First-principles data

* InScLa2O6 (P21/c, No. 14): PBE (remark: doubtful: it includes the strain energy of another functional's geometry) ΔE_mix vs. Pnma LaInO3 and Pnma LaScO3 -0.626 meV atom⁻¹